First-principles data

DyBi2O4Br (P4/mmm, #123), (1 0 2) facet, outermost layer O, subsurface O and Bi, from the bulk band edges | HSE (remark: 4f levels left out) | ionization potential 6.3 eV
LiAlSi2O6 (C2/c, #15), (1 1 -1) facet, outermost layer Li, subsurface O, from the bulk band edges | r²SCAN | ionization potential 8.1 eV
C16H12CdCl2N4O2 (C2/c, #15), (1 0 0) facet, outermost layer H, subsurface H and C, from the bulk band edges | HSE | ionization potential 6.4 eV
glycine silver nitrate (C2H5AgN2O5) (P2_1/c, #14), (1 0 0) facet, outermost layer H (out of CH2), subsurface H, H, C, N, O, CH (out of CH2) and H, from the bulk band edges | r²SCAN+rVV10 | ionization potential 4.8 eV
spinel magnesium indate, (1 0 0) facet, outermost layer half a layer of Mg, subsurface In2O4, from the bulk band edges | r²SCAN | ionization potential 6.3 eV
Ag3SbS4 (Pmn2_1, #31), (1 0 0) facet, outermost layer AgS, subsurface AgSbS2, from the bulk band edges | HSE | ionization potential 6.2 eV
C18H20N4NiO6 (P-1, #2), (1 -1 0) facet, outermost layer H (out of H2O), subsurface H, half a layer of C, C, H (out of CH), C, H, C (out of CH), H, half a layer of C, CO, H, HO (out of H2O) and N, from the bulk band edges | r²SCAN+rVV10 | ionization potential 4.8 eV
Nd3ReO7 (Cmcm), (110) surface, ending in 2 O over O, from the bulk band edges | HSE (remark: 4f levels left out) | ionization potential 4.9 eV
Ag2CdSnSe3S (Cm, #8), (1 1 1) facet, outermost layer Ag, subsurface Se, from the bulk band edges | HSE | ionization potential 5.9 eV
BaZn(BO3)F (P-6, #174), (11-22) facet, outermost layer O, subsurface O and BaZnBF, from the bulk band edges | HSE | ionization potential 6.8 eV
orthorhombic strontium hafnium oxide (Pnma, #62), (0 1 0) facet, outermost layer SrO, subsurface O, from the bulk band edges | HSE | ionization potential 5.1 eV
AgIn2SbTe2 (I-4m2, #119), (1 1 2) facet, outermost layer InTe, subsurface AgSb, from the bulk band edges | HSE | ionization potential 5.1 eV
anti-Ruddlesden–Popper Ca4As2O (I4/mmm, #139), (1 0 1) facet, outermost layer half a layer of CaO, subsurface Ca, from the bulk band edges | HSE | ionization potential 3.0 eV
NiCoCr4S8 (F-43m, #216), (1 1 0) facet, outermost layer half a layer of S, subsurface half a layer of Cr, half a layer of S and NiCoCr2S4, from the bulk band edges | HSE | ionization potential 6.3 eV
CuAlTeSe (I2_12_12_1, #24), (1 1 0) facet, outermost layer CuAlSe2, subsurface CuAlTe2, from the bulk band edges | HSE | ionization potential 5.7 eV
Cu2Ga2TeSe3 (C2, #5), (1 1 -1) facet, outermost layer CuGaTeSe, subsurface Cu, from the bulk band edges | r²SCAN | ionization potential 4.9 eV
In2SiF6 (Fmmm), (010) surface, ending in 2 F over In2SiF2, from the bulk band edges | HSE | ionization potential 6.5 eV
Sr6Si2O (P2_1/c, #14), (0 1 0) facet, outermost layer Sr, subsurface Sr and Si, from the bulk band edges | HSE | ionization potential 2.1 eV
In7Te10 (R32), (10-11) surface, ending in InTe0.5 (out of In2Te2) over InTe2, In, Te, In, 2 Te, In, In, Te, Te, Te, Te, Te, In, In, 2 Te, In, Te, In, InTe2, In2Te2 and Te, from the bulk band edges | r²SCAN+rVV10 | ionization potential 5.2 eV
half-Heusler yttrium palladium bismuthide (F-43m, #216), (1 0 0) facet, outermost layer half a layer of Pd, subsurface YBi, from the bulk band edges | HSE | ionization potential 3.6 eV
Na2CdCl4 (Pbam, #55), (0 1 0) facet, outermost layer Cl, subsurface Cd, from the bulk band edges | HSE | ionization potential 8.3 eV
Cd3BeTe4 (P-43m), (210) surface, ending in Be (out of CdBe) over Te, half a plane of Cd and Te, from the bulk band edges | r²SCAN+rVV10 | ionization potential 5.4 eV
Sr2CoTaO6 (Fm-3m), (100) surface, ending in CoTaO4 over Sr2O2, from the bulk band edges | r²SCAN+U | ionization potential 6.4 eV
t-hafnium(IV) oxide, (1 0 0) facet, outermost layer HfO2, subsurface HfO2, from the bulk band edges | r²SCAN | ionization potential 6.0 eV
barium borophosphate (BaBPO5) (P3_221, #154), (21-30) facet, outermost layer O (out of BO2), subsurface BaPO2 (out of Ba2BP2O2), O, half a layer of O, BaP, BO (out of BO2), O, 2 O (out of 3 O), O, BO2, BaBPO2 (out of Ba2BP2O2), O, half a layer of O and BaP, from the bulk band edges | HSE | ionization potential 8.1 eV
dilithium cuprate (Li2CuO2) (C2/m, #12), (2 0 -1) facet, outermost layer Li, subsurface O, from the bulk band edges | r²SCAN | ionization potential 3.3 eV
La2TeS2 (P-3m1, #164), (10-10) facet, outermost layer half a layer of Te, subsurface LaS, from the bulk band edges | HSE | ionization potential 5.9 eV
NbS2Cl2 (C2/m), (010) surface, ending in 2 Cl over Nb, from the bulk band edges | r²SCAN+rVV10 | ionization potential 6.5 eV
BaNb2V2O11 (R-3m), (01-12) surface, ending in half a plane of O over O, from the bulk band edges | r²SCAN | ionization potential 9.1 eV
Mg4Nb2O9 (P-3c1), (10-10) surface, ending in Mg2O2 over O, from the bulk band edges | r²SCAN | ionization potential 6.2 eV
barium fluosilicate (BaSiF6) (R-3m, #166), (10-10) facet, outermost layer F (out of 3 F), subsurface 2 F (out of 3 F) and BaSi, from the bulk band edges | r²SCAN | ionization potential 9.4 eV
BST 50/50 (BaSrTi2O6) (P4/mmm, #123), (1 0 0) facet, outermost layer BaSrO2, subsurface Ti2O4, from the bulk band edges | r²SCAN | ionization potential 3.3 eV